Calculated properties

formula & symmetry & case & method & remark & volume [Å³ per atom] \\
\hline
TaTi3Si2Ge2 & No. 47 & - & GGA-PBEsol & - & 15.2 \\
ordered Ga0.25Al0.75Bi & No. 115 & - & AM05 & - & 32.5 \\
In4GaAsP4 & Imm2 & - & PET-OMat-S (machine-learned potential) & - & 25.9 \\
Mo2Sn3Pb & Fmm2 & - & HSE & - & 20.9 \\
SrLi2S2 & No. 164 & - & r2SCAN+rVV10 & - & 20.2 \\
In4N2AsSb & No. 25 & - & r2SCAN+rVV10 & - & 22.4 \\
H3SBr & No. 160 & - & rev-vdW-DF2 & - & 15.2 \\
O1-NiO2 & - & -1.6% [1-100] uniaxial strain & vdW-DF2 & doubtful: it relaxed to a cell whose proportions differ from the given one's by over 8% & 10.6 \\
ordered Mg0.5Hg0.5O & No. 166 & under an applied pressure of 8 GPa & LAK & - & 12.8 \\
Ba3S2Te & No. 164 & - & GGA-PBEsol & - & 34.9 \\
Mg4SiGeO8 & No. 156 & - & PET-OMat-S+D3(BJ) (machine-learned potential) & - & 10.8 \\
YAgS2 & C2 & - & vdW-DF-cx & - & 21.6 \\